Simulation summary

r2SCAN ΔSCF on r2SCAN+rVV10 geometries run on bare monoclinic-phase HfO2 (-111) substrate, surface Hf atom (bonded to 6 O, and to N of the adsorbate; 0.8 Å below the adsorbate-free surface's top heavy atom; one of 2 alike) beside intact adsorbed Ta(NMe2)5, adsorbate coverage of 0.76 per nm² (remark: its lab check passed, but had no case like this; partly dissociated, with a bond stretched by over 18%; less sure for a transition metal in a compound) finished: ΔEB(Hf 4f7/2) relative to the substrate line = -0.12 eV, initial-state component of the Hf 4f7/2 binding energy shift with respect to the substrate line = -0.08 eV, ΔBE_final(Hf 4f7/2) vs. substrate peak = -0.04 eV